With PBEsol on HSE06 geometries, we obtain for Sb on Si's site next to interstitial N in diamond cubic Si (space group Fd-3m) (charge +1, spin 1/2, about Cs symmetry, nucleus: Si with 3 Si at 2.34 to 2.36 Å and 1 Sb at 2.66 Å, 5.89 Å from the atom with the most spin) (remark: sensitive to the k-mesh) a spin density integrated over the atom's Voronoi cell of 0.089 electrons.